DFT results

Compound & Symmetry & Method & Result \\
\hline
GaNb₆C₄ & Cmcm & r2SCAN meta-GGA & minimum niobium–carbon bond distance d_min 2.13 Å; minimum niobium–gallium bond distance d_min 2.61 Å \\
Ga₂AuCuO₄ & P6̄m2 & r2SCAN meta-GGA & minimum copper–oxygen bond distance d_min 1.85 Å; minimum gallium–oxygen bond distance d_min 1.99 Å; minimum gold–oxygen bond distance d_min 2.10 Å \\
ordered LaCoSn₀.₅Si₀.₅ & P4mm & r2SCAN meta-GGA & minimum cobalt–silicon bond distance d_min 2.43 Å; minimum cobalt–tin bond distance d_min 2.65 Å; minimum lanthanum–cobalt bond distance d_min 2.93 Å \\
LiCs₂H₃ & Cmcm & r2SCAN meta-GGA & minimum lithium–hydrogen bond distance d_min 1.94 Å; minimum cesium–hydrogen bond distance d_min 3.05 Å \\
YLa₂Te₄ & I4̄2d & r²SCAN+rVV10 & minimum yttrium–tellurium bond distance d_min 3.13 Å; minimum lanthanum–tellurium bond distance d_min 3.21 Å \\
Hf₂MnLi₂Se₆ & C2/m & r2SCAN meta-GGA & minimum hafnium–selenium bond distance d_min 2.67 Å; minimum manganese–selenium bond distance d_min 2.69 Å; minimum lithium–selenium bond distance d_min 2.73 Å \\
ZrTlS₂F & P2₁/m & r2SCAN meta-GGA & minimum zirconium–fluorine bond distance d_min 1.98 Å; minimum zirconium–sulfur bond distance d_min 2.53 Å; minimum thallium–fluorine bond distance d_min 2.83 Å \\
Ga₁₂CoY₄ & Im3̄m & r2SCAN meta-GGA & minimum cobalt–gallium bond distance d_min 2.42 Å; d_NN(Ga–Ga) 2.81 Å; minimum yttrium–gallium bond distance d_min 3.01 Å \\
MnHg₂Rb₃Cl₉ & P3̄m1 & r²SCAN+U+rVV10 & minimum manganese–chlorine bond distance d_min 2.50 Å; minimum mercury–chlorine bond distance d_min 2.62 Å; minimum rubidium–chlorine bond distance d_min 3.65 Å \\
AuAgCaBa & Amm2 & r2SCAN meta-GGA & minimum silver–gold bond distance d_min 2.89 Å; minimum calcium–silver bond distance d_min 3.18 Å; minimum barium–gold bond distance d_min 3.29 Å \\
K₂Cs₂B₁₀O₁₇ & C2/c & r2SCAN meta-GGA & minimum boron–oxygen bond distance d_min 1.35 Å; minimum potassium–oxygen bond distance d_min 2.60 Å; minimum cesium–oxygen bond distance d_min 2.97 Å \\
Ba2Pd5Ga4 & Fmmm & r2SCAN meta-GGA & minimum palladium–gallium bond distance d_min 2.53 Å; minimum barium–gallium bond distance d_min 3.38 Å \\